Within HSE06, low-density a-InGaZnO4 (4.75 g/cm³) with interstitial O (Fermi energy at EC, chemical potential set by ½O2) (remark: a learned potential made the glass; not checked against measurements, and a related check on crystals missed) is found to have a site-to-site variation (standard deviation) of ΔHf for the defect with charge 0 of 0.20 eV and a site-to-site variation (standard deviation) of ΔHf for the defect with charge -2 of 0.32 eV. The reaction N-H* + AlMe3 → N-AlMe2* + CH4 (first ligand exchange) on (101) surface of α-cristobalite SiO2 at a coverage of 4.9 NH2 nm⁻² (lateral cell size 1.63 nm²) was studied in HSE06-D3(BJ)//r²SCAN+rVV10 with a CCSD(T) cluster correction (remark: not checked against measurements; the surface is metastable, as it has a lower form), where its E_ads before reaction (negative = bound) equals -1.58 eV, its reaction energy with reactants and products at infinite separation equals -1.57 eV, its E(adsorbed products before desorption) − E(separated reactants) equals -1.78 eV and its energy change on desorption of the product molecule (adsorbed → gas) equals 0.21 eV. a cluster of 3 palladium atoms on the ruthenium (0001) surface with a quarter monolayer of oxygen ordered (2×2) in hcp hollow sites (minimum-energy surface-parallel geometry) was studied in r²SCAN+rVV10 (remark: the slab's magnetism may be an artefact), where its shortest Pd-Pd internuclear distance in the cluster equals 2.76 Å, its shortest interatomic distance to Ru in the surface equals 2.61 Å, its total Bader charge of the cluster equals -0.14 e, its Hirshfeld-partitioned net spin moment on the supported cluster equals 0.0 Bohr magnetons and its adhesion energy of the cluster to the support, without cluster relaxation energy (positive = attractive) equals 7.95 eV. A surface Hf atom (bonded to 6 O, and to O of the adsorbate; 2.3 Å below the adsorbate-free surface's top heavy atom; one of 2 alike) beside intact adsorbed butanal on a-HfO2 (6.7 OH/nm²) (at a coverage of 0.84/nm²) was studied in PBEsol ΔSCF on r²SCAN+rVV10 geometries (remark: its lab check passed, but had no case like this; one small patch, and a learned potential made the glass; its calibration, in a metal, may not carry over; a bond of the surface opens; less sure for a transition metal in a compound), where its Hf 4f7/2 core-electron binding energy (CEBE) from the adsorbate-free substrate's vacuum level on a scale anchored to one measured line equals 20.61 eV.